Computed values

formula & case & functional & remark & lattice thermal conductivity reduction at 300 K [%] & additional thermal resistivity at 300 K [m K/kW] \\
\hline
beta-SiC & Sn incorporated on the Si sublattice (Sn_Si), 1 × 10²⁰ neutral defects per cubic centimeter & PBEsol (partly with r²SCAN force constants) + T-matrix and Boltzmann transport & the same calculation in r2SCAN missed its lab check; may not be converged in the phonon mesh; from a small supercell, whose images affect the defect strongly & 60 & 3.1 \\